Calculated properties

Pb<sub>2</sub>TiBiSe<sub>6</sub> (space group R-3), (0001) in-plane biaxial strain of -2%; PBEsol+DMFT; calculated E<sub>g</sub>: 0.00 eV
LiIn<sub>2</sub>S<sub>3</sub>I (space group Cm); HSE12s; calculated E<sub>g</sub>: 2.36 eV
NiIrCu<sub>6</sub> (space group P4/mmm); AM05; calculated E<sub>g</sub>: 0.00 eV
WMo<sub>2</sub>S<sub>2</sub>Te<sub>4</sub> (space group P3m1), ε_[11-20] = -1%, uniaxial; HSE06+D3(BJ); calculated E<sub>g</sub>: 0.00 eV
C<sub>5</sub>H<sub>8</sub>BrIN<sub>2</sub>OTe (space group P-1); SCAN0; calculated E<sub>g</sub>: 3.64 eV
Cs2PuO2Cl4 (space group C2/m); r²SCAN; calculated E<sub>g</sub>: 1.29 eV
stannite Cu<sub>2</sub>ZnGeTe<sub>4</sub>, (110) in-plane biaxial strain of -0.5%; HSE06; calculated E<sub>g</sub>: 0.34 eV
Hf2VS2Se4 (space group Cm), +1% biaxial strain in the (001) plane; PBEsol+DMFT; calculated E<sub>g</sub>: 0.00 eV
CoFe8Ni3 (space group P2/m), on the lattice of CoFe8Pt3; HSEsol; calculated E<sub>g</sub>: 0.00 eV
PbMgSe<sub>2</sub> (space group R-3m), P-1-type order, 50% pairs of dissimilar atoms; r²SCAN; calculated E<sub>g</sub>: 1.07 eV
YRh<sub>2</sub>InGe (space group P4/nmm); HSE06; calculated E<sub>g</sub>: 0.00 eV
Mo2CAs (space group Pmm2); OFR2; calculated E<sub>g</sub>: 0.00 eV
Ag<sub>5</sub>Al<sub>2</sub> (space group I4/mmm), P = 5 GPa; HSE06; calculated E<sub>g</sub>: 0.00 eV
NaNbO<sub>3</sub> (space group P4mm), shear strain of +3.6% between the [001] and [110] directions; HSE06; calculated E<sub>g</sub>: 3.38 eV; vs measured: unstrained NaNbO3 (Pbcm): band gap 3.48 eV
HgBeS<sub>2</sub> (space group R3m); HSE06@PBE; calculated E<sub>g</sub>: 1.87 eV
SnBi<sub>4</sub>S<sub>7</sub> (space group Cm); GLLB-SC; calculated E<sub>g</sub>: 1.31 eV